First-principles data

compound & space group & theory & result \\
\hline
CaMgAl4 & F-43m & r2SCAN & volume 19.9 A^3/atom \\
Hf3Cu4Ge2 & P-62m & r2SCAN & orbital-resolved DOS at E$_F$ for Hf 5d (eV⁻¹ per Hf atom) 0.62; orbital-resolved DOS at E$_F$ for Cu 3d (eV⁻¹ per Cu atom) 0.098; orbital-resolved DOS at E$_F$ for Ge 4s (eV⁻¹ per Ge atom) 0.008; orbital-resolved DOS at E$_F$ for Ge 4p (eV⁻¹ per Ge atom) 0.11 \\
SnAsTe$_3$ & R3m & r2SCAN+rVV10 & As 4p orbital occupancy per atom 3.0; centre of gravity of the occupied As 4p states with respect to the Fermi energy -4.04 eV; Te 5s orbital occupancy per atom 1.8; centre of gravity of the occupied Te 5s states with respect to the Fermi energy -11.10 eV; Te 5p orbital occupancy per atom 4.1; centre of gravity of the occupied Te 5p states with respect to the Fermi energy -2.68 eV \\
RbAg2MnCl8 & P-1 & HSE06 & calculated band gap 1.41 eV \\